DFT results

With DFT (r2SCAN), we obtain for a (10-1)-oriented Li2PbO3 surface (space group C2/c, monoclinic) a surface energy of 0.73 J/m^2.
Calculations on a (001)-oriented Sc2FeSi2 surface (space group C2/m, monoclinic) (NSP calculation) with DFT-PBEsol yield a surface energy of 1.65 J/m^2.
With r2SCAN+rVV10, we obtain for a (100)-oriented Zr2Ga3 surface (space group Fdd2, orthorhombic) a surface energy of 1.88 J/m^2.
Calculations on the (110) surface of TiMoTc2 (space group Fm-3m) with r2SCAN+rVV10 yield a surface energy of 3.37 J/m^2.
With DFT (r2SCAN), we obtain for a (102)-oriented CuHg2AlTe4 surface (space group I-42m, tetragonal) a surface energy of 0.27 J/m^2.
Calculations on a (102)-oriented Bi4MnFe3O12 surface (space group P1, triclinic) with DFT (r2SCAN) yield a surface energy of 0.67 J/m^2.
With DFT (r2SCAN), we obtain for a (110)-oriented ScIn2 surface (space group Cmmm, orthorhombic) a surface energy of 1.05 J/m^2.
Calculations on a (10-17)-oriented LiMgF3 surface (space group R3c, rhombohedral) with DFT (r2SCAN) yield a surface energy of 0.95 J/m^2.
With DFT (r2SCAN), we obtain for a (10-1)-oriented Li3AuNb8O22 surface (space group P1, triclinic) a surface energy of 0.80 J/m^2.
Calculations on a (0001)-oriented La6Ir2Ag surface (space group P-31m, trigonal) with DFT (r2SCAN) yield a surface energy of 0.50 J/m^2.
With DFT (r2SCAN), we obtain for the (100) surface of BaAs2P (space group C2/m) a surface energy of 0.50 J/m^2.
Calculations on a (02-21)-oriented PbTe2 surface (space group P-3m1, trigonal) with r2SCAN+rVV10 (remark: perhaps lowered by a distortion) yield a surface energy of 0.13 J/m^2.